When an adsorbed Ag monomer on compressively strained Au(111) (1.5%, biaxial) is calculated with r²SCAN+rVV10, the distance to the closest Au atom at the transition state for the easiest surface hop is 2.66 angstrom, the height above the topmost atom of the clean surface at the saddle point of the lowest-barrier hop is 2.09 angstrom, the atoms-in-molecules (AIM) charge at the saddle point of the minimum-barrier hop is 0.27 e and the magnitude of the adatom's Hirshfeld magnetic moment (spin only) at the easiest hop's transition state is 0.00 Bohr magnetons.